Computed values

1. rhombohedral GeBiSe3 in R-3, no. 148: HSE06+D3(BJ) volume per atom 26.1 Å^3/atom